PET-OMat-S (machine-learned potential) gives CuPt-ordered In0.5Ga0.5As (+0.8% biaxial strain in the (0001) plane) an energy relative to the unstrained cell of 1.189 meV/atom and a mean in-plane stress, positive in tension of 0.882 GPa.
PBEsol predicts that FePd3 in Pmmm, no. 47 (remark: without LO-TO splitting) has a highest zone-center phonon of 224 cm⁻¹.